Compound  Space group  Theory  Remark  Formation energy [eV per atom]
Cd$_{2}$Cl$_{6}$Mg$_{3}$Zn  C2/m  r²SCAN  doubtful: it relaxed to a cell whose proportions differ from the given one's by over 8%  -1.40
CsF$_{6}$RbW  P3m1  HSE  -  -2.65
CMgTi$_{2}$  R3m  rMS-RPBEl  -  -0.49
NiPt$_{2}$Ti  I$\bar{4}$m2  GGA-PBEsol  -  -0.74
Ta2S5  Cmmm  SevenNet-0 (machine-learned potential)  doubtful: it relaxed to a cell whose proportions differ from the given one's by over 8%  -0.72
Cl$_{4}$Rb$_{2}$Zn  I4/mmm  BEEF-vdW  -  -1.75
C$_{2}$Ge$_{3}$Pb$_{3}$  Pmm2  r2SCAN+SOC  -  0.56
CaGe$_{2}$Ir  R$\bar{3}$m  RPA@r2SCAN  doubtful: it includes the strain energy of another functional's geometry  -0.45
C$_{3}$MoSiTa  P3m1  LDA  doubtful: it includes the strain energy of another functional's geometry  0.23
BaIn$_{4}$O$_{9}$Sr$_{2}$  R32  LDA  doubtful: it includes the strain energy of another functional's geometry  -2.30
AgCLu$_{2}$Ru  P4/mmm  PBEsol+SOC  doubtful: it includes the strain energy of another functional's geometry  -0.38
Cs2NaAsBr6  Fm-3m  r²SCAN  -  -1.52